According to RPBE ΔSCF on r²SCAN+rVV10 geometries, a surface Ta atom (bonded to H and 10 Ta, and to C and N of the adsorbate; 0.1 Å above the adsorbate-free surface's top heavy atom) beside reacted SiMe2(NMe2)2 (split into C4H12NSi (on Ta), C2H5N (on Ta) and H (on Ta)) on bare Ta(110) surface (at a coverage of 0.81/nm²) (remark: its lab check passed, but had no case like this; other products may be lower) has a Ta 4f7/2 core-level binding energy relative to E_F (calibrated against one experimental peak) of 22.15 eV and a Ta 4f7/2 binding energy shift relative to the substrate peak of 0.59 eV.
According to LAK on r²SCAN geometries, an O atom (bonded to 3 Ga; 2.84 Å from the defect) at an O vacancy holding one H (charge +1; as H on metal; the missing O was bonded to 1 In and 2 Ga; nearest metals Ga at 1.9 Å, Ga at 2.1 Å, In at 2.2 Å, Ga at 3.6 Å and Ga at 3.6 Å) in amorphous In-Ga mixed oxide with a molar In-to-Ga ratio of 1:5 (remark: such values missed their lab check; a learned potential made the glass) has a ¹⁷O NMR quadrupolar coupling parameter C_Q of 6.26 MHz.